Q: What does BEEF-vdW give for Hᵢ in tetragonal Ga₄PdRh₂ in P4/mmm?
A: The binding energy of one added H atom is -0.71 eV, the volume that one added H atom takes up is 2.5 Å³ and the change of the cell's net moment with one H atom added is 0.00 μB.

Q: What does r²SCAN+rVV10 give for the (20-1) surface of Tl3CdICl4 in C2/m?
A: The surface energy is 0.19 J/m².